Simulation summary

| formula | symmetry | case | method | remark | result |
|---|---|---|---|---|---|
| LiInO2 | I-42d | - | PBEsol | - | reciprocal of the direction-averaged inverse hole effective mass 0.837 m_0; modulus of rigidity (Hill average) 22.34 GPa; polycrystalline Young's modulus (Hill) 60.80 GPa; elastic stiffness constant C11 75.44 GPa; elastic stiffness constant C12 67.93 GPa; elastic stiffness constant C13 66.20 GPa |
| AgCa2Sb | Fm-3m | - | PBEsol | - | lowest q = 0 optical phonon frequency ν_opt (minus sign if imaginary) 64.67 1/cm |
| Ge2OSb2 | Cmc2_1 | - | r2SCAN | - | volume 25.8 Å³/atom |
| Bi3SSbSeTe4 | Cm | - | HSE06+D3(BJ) | - | calculated band gap Eg 1.13 eV |
| GeO2Sn | P4/nmm | under uniaxial strain of +1% in the [100] direction | rev-vdW-DF2 | without LO-TO splitting | highest phonon wavenumber at q = 0 (without LO–TO splitting) 518 1/cm |
| CuInTiZn | Pmmm | - | optB88-vdW | - | average DOS within approximately ±0.2 eV of the Fermi level 0.838 states/eV per atom; ⟨vF⟩ 3.248 10⁵ m/s |
| Ti6HfNb2In3 | Cmmm | -2.4% biaxial strain in the (001) plane | PET-OMat-S (machine-learned potential) | without LO-TO splitting | highest phonon wavenumber at q = 0 (without LO–TO splitting) 250 1/cm |
| OsTa2 | P-3m1 | - | SevenNet-l3i5 (machine-learned potential) | - | ΔEf -0.30 eV/atom |
| GaIn5N6 | C222 | - | PET-MAD-S 1.6 (machine-learned potential) | - | B0 146 GPa |
| CdHgS4Zn2 | P-42m | - | PBEsol | without LO-TO splitting | highest phonon wavenumber at q = 0 (without LO–TO splitting) 303 1/cm |
| CrSe4V | P2/m | - | HSE06 | - | average DOS within approximately ±0.4 eV of the Fermi level 0.304 states/eV per atom; spin polarization P close to the Fermi level 42.21 %; largest local magnetic moment (spin contribution) 2.988 Bohr magnetons |
| CaINSr | P-3m1 | - | r2SCAN | - | total (electronic + ionic) dielectric constant 14.2 |
| MgTlInCl4 | Cm | - | PET-OMat-S (machine-learned potential) | - | ΔEf -1.47 eV/atom |
| CoLuSi | P4/nmm | - | PBEsol | - | volume 15.8 Å³/atom |
| Zr4CN3 | Pmmm | - | r2SCAN | - | ΔEf -1.76 eV/atom |
| Y2In3Ga3P8 | P3m1 | - | PBEsol | - | reciprocal of the direction-averaged inverse hole effective mass 0.278 m_0 |